Calculated properties

When a (110)-oriented Cu2HgSnS4 surface in Pmn21 (10.1 Å film) is calculated with SevenNet-0 (machine-learned potential), the surface energy is 0.18 J/m2. We ran r2SCAN+SOC on the (11-20) surface of In2Ga2PSb3 in R-3m (9.9 Å film) (remark: doubtful: it includes the strain energy of another functional's geometry) and found that its surface energy is 0.52 J/m2.